DFT results

According to r²SCAN+rVV10//rev-vdW-DF2, adsorbed C2H2 on Ru(0001) (remark: the same calculation in rev-vdW-DF2 missed its lab check) has an adsorption energy (negative if bound) of -3.50 eV and a formation energy (against CH4(g) and H2(g)) of 1.41 eV. According to r²SCAN+rVV10, one H2O molecule in non-crystalline SiBCN with 8 atom % H (represented by Si28B24N54C8H10) (transition state at a single cell's bottleneck: centre to nearest atom of the empty glass 1.7 Å, shortest guest–glass separation O···B 1.63 Å) (remark: the glass is a bond-switching model; for the intact gas, which may also react with the glass; the gas only turns or shifts at the saddle) has a harmonic wavenumber of the guest with the glass held still (highest mode) of 3630 cm-1, a harmonic wavenumber of the guest with the glass held still (2nd highest mode) of 3550 cm-1, a harmonic wavenumber of the guest with the glass held still (3rd highest mode) of 1590 cm-1, a harmonic wavenumber of the guest with the glass held still (4th highest mode) of 800 cm-1, a harmonic wavenumber of the guest with the glass held still (5th highest mode) of 650 cm-1 and a harmonic wavenumber of the guest with the glass held still (6th highest mode) of 470 cm-1. According to LC-ωPBE-D3(BJ)/SMD//B3LYP-D4, aqueous hydrolysis of the silicon–nitrogen bond by H2O in silicon nitride modeled as the Si(NHSiH3)2(OH)-NHSiH3 cluster (3 additional explicit water molecules, pure water, direct pathway without an adduct) (remark: this method missed its lab check; ωB97M-V's Si-N barriers are far below those from measured etch rates) has a Gibbs energy barrier at 25 °C (largest rise from the reactants or any minimum reached first) of 101.8 kJ/mol and a log10 of the Eyring rate per bond in s⁻¹ (25 °C, in pure water) of -5.0. According to r²SCAN+rVV10, a free-standing (001) film of 6 cation layers cut from non-polar orthorhombic (Pbcn) ZrO2 (indexed on a 5.0 × 5.6 × 5.2 Å cell, with 2 H2O taken up on each face per 28 Å² cell) (remark: not checked against measurements; the Pbcn crystal isn't quite a minimum; it may have no barrier to the lower form; only metastable) has a mean bond length in cation layer 1 (counted from the surface, mean of both faces) of 2.100 Å, a mean bond length in cation layer 2 (counted from the surface, mean of both faces) of 2.099 Å and a mean bond length in cation layer 3 (counted from the surface, mean of both faces) of 2.097 Å. At the r²SCAN + T-matrix and Boltzmann transport level, As at the O position in zincite (ZnO) (defect charge -1, concentration 1e20 cm⁻³, carrier-phonon scattering not included) (remark: this method missed its lab check on dopants that give free carriers; the defect's scattering is probably a little low) shows a lattice thermal conductivity at 300 K (perpendicular to c) of 26.6 W/(m K) and a lattice thermal conductivity at 300 K (along c) of 30.9 W/(m K). According to DFT-r2SCAN, the C interstitial paired with the H interstitial in Si-I (charge -1, C1 symmetry, local vibrational mode: the 2nd highest of 6, a bend or wag of H across its bond to C) has a harmonic wavenumber of 1084 cm-1, a harmonic wavenumber (64-site cell, one k-point) of 1084 cm-1 and a harmonic wavenumber (¹³C in place of ¹²C at the defect's C) of 1080 cm-1. According to rev-vdW-DF2 on r²SCAN+rVV10 geometries, the reaction Si-CH3 + H2 → Si-H + CH4 of one molecule with one Si-CH3 bond in hydrogenated amorphous SiCN with 39 atomic percent hydrogen (simulated as Si36N22C28H54) (lowest identified by screening such bonds) (remark: barely checked against measurements; the glass is a bond-switching model; probably about 0.2 eV too low, to judge by coupled cluster on molecules) has a transition-state energy (relative to the free gas and the empty glass) of 2.50 eV. According to ωB97M-V/SMD//B3LYP-D4 with 12 explicit outer waters, the conversion of [WO2(HPO4)(OH)2(H2O)]²⁻ and H3PO4 to [WO2(HPO4)(H2PO4)(OH)(H2O)]²⁻ and H2O in the aqueous phase (ligand, in any protonation state: phosphate) (remark: not checked against measurements, and ωB97M-V/SMD's mean absolute error on binding constants is 1.8 log units) has a log10 of the equilibrium constant at 25 °C of 3.0 and a standard Gibbs energy of reaction at 25 °C of -17.3 kJ/mol. According to PBEsol on HSE06 geometries, a missing N atom in zinc-blende BN (charge +2, spin 1/2, about Td symmetry, nucleus: N with 4 B at 1.49 to 1.61 Å, 1.49 Å from the atom with the most spin, mean of 12 alike) has an isotropic ¹⁴N hyperfine coupling a of -0.61 MHz, an axial ¹⁴N hyperfine coupling b (A∥ = a + 2b) of 0.97 MHz, a quadrupole coupling eQVzz/h of ¹⁴N of -0.52 MHz and a net spin on the atom (in its Voronoi cell) of 0.014 electrons. According to optB88-vdW//rev-vdW-DF2, the elementary step CH3CH2C(O)CHCHC* + O* → CH3CHC(O)CHCHC* + OH* on Rh(211) (remark: not checked against measurements) has a reaction energy (each species adsorbed separately) of -0.19 eV. At the DFT-HSE06 level, C at the O position paired with Ga at the Si position in alpha-quartz SiO2 (charge -1, spin 1, about C1 symmetry, nucleus: O with 1 Si at 1.57 Å and 1 Ga at 1.82 Å, 2.97 Å from the atom with the most spin) shows an isotropic ¹⁷O hyperfine coupling a of -11.2 MHz, an axial ¹⁷O hyperfine coupling b (A∥ = a + 2b) of -1.56 MHz, a quadrupole coupling eQVzz/h of ¹⁷O of -4.38 MHz, a field-gradient asymmetry η of 0.46, a net spin on the atom (in its Voronoi cell) of 0.022 electrons and a net s spin on the atom (in its PAW sphere) of 0.003 electrons. According to DFT-PBEsol, polar orthorhombic (Pca21) Hf0.5Zr0.5O2 with Ge on 3.12% of the cation sites (stress-free, one quasi-random Zr16Hf15GeO64 cell, single domain, axis 1 the long one and 3 along the polarization as counted from fluorite) (remark: not checked against measurements) has an elastic constant C11 of 351 GPa, an elastic constant C22 of 379 GPa, an elastic constant C33 of 376 GPa, an elastic constant C23 of 129 GPa, an elastic constant C13 of 108 GPa and an elastic constant C12 of 137 GPa.